Calculated properties

At the r2SCAN+U+rVV10 level, CuTeCl5 (P4/n) shows a computed least direct gap of 1.08 eV. At the r2SCAN+rVV10 level, a (100)-oriented cubic CsSb2O6 surface (Fd-3m) shows a surface energy of 0.79 J/m2. According to linear response in r2SCAN, Tm5Pb3Ge (P63/mcm) has an electron-phonon coupling λ in r2SCAN of 0.45. According to r2SCAN meta-GGA, orthorhombic ScAl3O6 (Pbcn) has a volume of 11.0 Å³/atom.